* ordered In0.6Ga0.4As0.6Sb0.4 (I-4m2): hybrid DFT (HSE06) calculated energy band gap 0.27 eV
* Al2NiCo3 (Cm): AM05 calculated energy band gap 0.00 eV
* NiMnBaP2 (I-4m2): hybrid DFT (HSE06) calculated energy band gap 0.00 eV
* 2H delafossite AlCuO2: WC calculated energy band gap 1.89 eV
* Pb2GeS3 (Amm2): hybrid DFT (HSE06) calculated energy band gap 1.44 eV
* C3H5N3O8 (Cmc21), under biaxial strain of -0.5% in the (001) plane: HSE06+D3(BJ) calculated energy band gap 5.60 eV
* C4H8N10O8 (P-1), under an applied pressure of 1.5 GPa: PBEsol+D3(BJ) calculated energy band gap 2.59 eV
* Ti3Se4Te2 (P-6m2), with the lattice vectors of Mo3Se4Te2: r2SCAN+D3(BJ) calculated energy band gap 0.00 eV
* Sn2HfBaO6 (P4mm): DFT (LDA) calculated energy band gap 2.40 eV
* ordered In0.75Ga0.25Se (R3m), under biaxial strain of +2% in the (0001) plane: HSE06+D3 calculated energy band gap 0.84 eV
* SrCs2ClI3 (Immm), with the lattice vectors of Cs2CaClI3: BEEF-vdW calculated energy band gap 4.05 eV
* AlTa3 (P4/mmm): hybrid DFT (HSE06) calculated energy band gap 0.00 eV; vs experiment: AlTa3 (phase not stated): band gap 0 eV (metallic, no gap)
* Lu2Pb2O5 (P4/mmm): DFT (r2SCAN) calculated energy band gap 0.82 eV
* Pt12Rh3Ir (Imm2): DFT (LDA) calculated energy band gap 0.00 eV
* ordered Sn0.5Ge0.25Si0.25P (I-4): DFT (PBEsol) calculated energy band gap 0.00 eV
* Sr4N2FI (R-3m): hybrid DFT (HSE06) calculated energy band gap 2.58 eV